First-principles data

β-gallium oxide (C2/m), Ca_{Ga}, energetically preferred configuration in each charge state by r2SCAN (remark: not checked against measurements) => relaxation volume (charge state -1, electron reservoir at the VBM) 12.7 Å3, V_rel (q = -1, E_F = CBM) 5.5 Å3, change in formation energy per unit tensile biaxial strain in the (001) plane for charge state -1 with the Fermi level at the valence band maximum -226 meV/%, first derivative of the defect formation energy with respect to tensile strain, [100] uniaxial stress, q = -1, Fermi level pinned at the top of the valence band -49 meV/%
HfZrO4 (Pc), N on O's site next to Si on Hf's site, an ordered alloy, in its lowest form at each charge by HSE06 (remark: not checked against measurements) => relaxation volume (charge state +3, electron reservoir at the VBM) -1.4 Å3, V_rel (q = +3, E_F = CBM) 3.8 Å3, change in formation energy per unit tensile biaxial strain in the (001) plane for charge state +3 with the Fermi level at the valence band maximum -54 meV/%, first derivative of the defect formation energy with respect to tensile strain, [100] uniaxial stress, q = +3, Fermi level pinned at the top of the valence band -27 meV/%
cubic indium phosphide (F-43m), (N_{P}–H_{i}) defect complex, energetically preferred configuration in each charge state by DD-r2SCAN => relaxation volume ΔV_rel of the 0 charge state -6.5 Å3, rate of change of formation energy with (001) in-plane biaxial tensile strain at charge 0 26 meV/%, minimum ∂E_form/∂ε over orientations, uniaxial tension along [110] with lateral relaxation, charge state 0 -23 meV/%, maximum ∂E_form/∂ε over orientations, uniaxial tension along [110] with lateral relaxation, charge state 0 49 meV/%
4H-silicon carbide (P6_3mc), (F_{C}–Vac_{C}) defect complex, energetically preferred configuration in each charge state by r2SCAN (remark: not checked against measurements) => relaxation volume ΔV_rel of the 0 charge state 4.4 Å3, rate of change of formation energy with (001) in-plane biaxial tensile strain at charge 0 -75 meV/%, minimum ∂E_form/∂ε over orientations, uniaxial tension along [100] with lateral relaxation, charge state 0 -128 meV/%, maximum ∂E_form/∂ε over orientations, uniaxial tension along [100] with lateral relaxation, charge state 0 39 meV/%
C (Fd-3m), interstitial K, in the lowest form on its migration path by PBEsol (remark: a doubtful electronic state; the same calculation in r2SCAN missed its lab check) => relaxation volume (charge state +1, electron reservoir at the VBM) 17.9 Å3, V_rel (q = +1, E_F = CBM) 18.7 Å3
monoclinic zirconia (P2_1/c), Zr_{i}, energetically preferred configuration in each charge state by DD-r2SCAN (remark: not checked against measurements) => relaxation volume (charge state +3, electron reservoir at the VBM) 18.5 Å3, V_rel (q = +3, E_F = CBM) 19.4 Å3
TiSi2 (Cmcm), Ge on Ti's site by r2SCAN => ΔV_rel, 216-site supercell 10.0 Å3, d_min(defect–Si) 2.46 Å, off-center displacement of the Ge defect atom 0.40 Å, Bader charge of the Ge defect atom 0.02 e
Ag (Fm-3m), V on Ag's site by r2SCAN => ΔV_rel, 216-site supercell -0.6 Å3, d_min(defect–Ag) 2.89 Å, Bader charge of the V defect atom 0.94 e, μ_V of the defect atom (local, > 0 if aligned with the cell moment) 2.92 μB
cubic boron nitride, Zr_{i}, ground-state configuration along the migration path by PBEsol (remark: not checked against measurements) => relaxation volume (charge state +2, electron reservoir at the VBM) 26.7 Å3, V_rel (q = +2, E_F = CBM) 27.5 Å3
w-aluminum nitride, Si_{i}, ground-state configuration along the migration path by PBEsol (remark: depends on the cell's size; a rival form or path lies close; not checked against measurements) => relaxation volume (charge state +4, electron reservoir at the VBM) 8.2 Å3, V_rel (q = +4, E_F = CBM) 34.6 Å3
C16 copper dialuminide, Cd_{Cu} by PBEsol (remark: not checked against measurements) => defect relaxation volume 13.7 Å3, formation energy sensitivity to equibiaxial tensile strain in the (001) plane, ∂E_form/∂ε -99 meV/%, dE_f/dε (uniaxial stress ∥ [100], tensile ε > 0) -32 meV/%
β-Si3N4 (P63/m), B on Si's site next to a vacancy of N, in its lowest form at each charge by DD-r2SCAN (remark: not checked against measurements) => relaxation volume ΔV_rel of the 0 charge state -8.2 Å3, rate of change of formation energy with (001) in-plane biaxial tensile strain at charge 0 150 meV/%, minimum ∂E_form/∂ε over orientations, uniaxial tension along [100] with lateral relaxation, charge state 0 -40 meV/%, maximum ∂E_form/∂ε over orientations, uniaxial tension along [100] with lateral relaxation, charge state 0 156 meV/%